DFT results

| crystal | space group | system | method | remark | substitutional energy [eV] |
|---|---|---|---|---|---|
| HfCo4Ge6 | I-42m | antimony atom occupying a germanium lattice site (site 1 of 2), 1 of 18 replaced | DFT-PBEsol | - | 1.10 |
| La2Hf3O9 | I23 | vanadium atom occupying a hafnium lattice site, 1 of 6 replaced | DFT-PBEsol | - | 3.05 |
| LaAuIn5 | P4/mmm | lead atom occupying an indium lattice site (12-fold site), 1 of 20 replaced | DFT-HSE06 | doubtful: it includes the strain energy of another functional's geometry | 0.15 |
| hexagonal perovskite BaNiO3 | - | germanium atom occupying a nickel lattice site, 1 of 6 replaced | r²SCAN+rVV10 | - | -2.29 |
| Y4GeBi2Te | P2/m | I substituting for Te, 1 in 4 | DFT-HSE06 | - | 1.02 |
| TiTa2VC3 | R3m | boron atom occupying a carbon lattice site (next to 3 Ta and 3 V), 1 of 12 replaced | DFT-r2SCAN | - | 0.47 |
| Cu6Zn5Ge | P2/m | cobalt atom occupying a copper lattice site (next to 4 Cu, 2 Ge and 6 Zn), 1 of 12 replaced | BEEF-vdW | doubtful: the cells may differ in a second way, such as a distortion that only some of them made, so their differences needn't come from the stated change | 0.07 |
| Sc8P3S4O | R-3m | carbon atom occupying a phosphorus lattice site, 1 of 6 replaced | MACE-MPA-0 (machine-learned potential) | - | 1.35 |
| Zr4SnSe5Te5 | P3m1 | antimony atom occupying a tellurium lattice site (site 5 of 5), 1 of 15 replaced | DFT-r2SCAN | doubtful: it includes the strain energy of another functional's geometry | 1.73 |
| YI3 | - | lanthanum atom occupying an yttrium lattice site in a sheet, 1 of 8 replaced | vdW-DF-cx | doubtful: it includes the strain energy of another functional's geometry | 0.07 |
| HfZrSn2Se8 | P3m1 | phosphorus atom occupying a selenium lattice site (site 7 of 8), 1 of 32 replaced | DFT-r2SCAN | doubtful: it includes the strain energy of another functional's geometry | 2.31 |
| MgCdHg2Te4 | I-42m | zinc atom occupying a mercury lattice site, 1 of 8 replaced | N12 | doubtful: it includes the strain energy of another functional's geometry | -0.45 |
| BaAl2S2Se2 | Cccm | oxygen atom occupying a sulfur lattice site, 1 of 8 replaced | mBEEF | doubtful: it includes the strain energy of another functional's geometry | -2.14 |
| NaCN4H3O | Pmma | B substituting for C, 1 in 4 | DFT (LDA) | doubtful: it includes the strain energy of another functional's geometry | 1.21 |
| CoZnSb | F-43m | lead atom occupying an antimony lattice site, 1 of 8 replaced | rMS-RPBEl | doubtful: it includes the strain energy of another functional's geometry | 1.14 |
| PdHgRh2O6 | Cmmm | sulfur atom occupying an oxygen lattice site (2-fold site), 1 of 18 replaced | DFT-HSE06 | - | 1.14 |
| In2Al2PSb3 | Pm | Ge substituting for Sb (site 1 of 3), 1 in 12 | r²SCAN+SOC | doubtful | 0.53 |
| TaIr | Pmma | copper atom occupying a tantalum lattice site (site 2 of 2), 1 of 12 replaced | r²SCAN+SOC | doubtful: it includes the strain energy of another functional's geometry | 1.16 |
| HfAu2Al | Fm-3m | Pt substituting for Au, 1 in 16 | r²SCAN+SOC | doubtful | -1.19 |
| Ti3Nb2C4 | C2/m | nitrogen atom occupying a carbon lattice site (next to 1 Nb and 5 Ti), 1 of 12 replaced | DFT-HSE06 | doubtful: it includes the strain energy of another functional's geometry | -1.71 |
| CuHg2InS4 | Pmn21 | lead atom occupying a copper lattice site, 1 of 4 replaced | DFT (LDA) | doubtful: it includes the strain energy of another functional's geometry | 1.37 |
| PdAu6 | P4/mmm | mercury atom occupying a gold lattice site (10-fold site), 1 of 24 replaced | DFT-HSE06 | - | -0.32 |
| Sn2Ge2SSe7 | P1 | In substituting for Ge (next to 6 Se), 1 in 4 | HSE06+D3(BJ) | - | -0.18 |
| AuSe6Br2 | P-1 | tellurium atom occupying a bromine lattice site, 1 of 6 replaced | r²SCAN+D3(BJ) | - | 0.78 |